Simulation summary

At the r2SCAN fit to orders level, NaCuFe2S4 [Pc] (transition: Curie) shows a Curie-Weiss temperature by the fit to orders of -2322 K and a magnon bandwidth by the fit to orders of 203 meV.